Q: What does HSE06+D3 give for GaHgCl$_4$ (space group No. 2) (uniaxial strain ε = -2.4% along [100])?
A: The calculated E$_g$ is 3.92 eV.

Task: estimate the evGW0@r²SCAN result for In$_2$Sc$_2$P$_3$F$_3$ (space group No. 5).
Answer: calculated E$_g$ 1.48 eV

Task: estimate the HSE06 result for Mg$_2$SiO$_4$ (space group No. 164) (uniaxial strain ε = -2.25% along [1-100]).
Answer: calculated E$_g$ 6.69 eV
Measurements on unstrained Mg2SiO4 (forsterite, Pnma) find a band gap of 8.4 eV (single crystal).

Q: What does PBE0-1/3 give for C$_3$H$_6$O (space group No. 14) (at a pressure of 6 GPa)?
A: The calculated E$_g$ is 6.85 eV.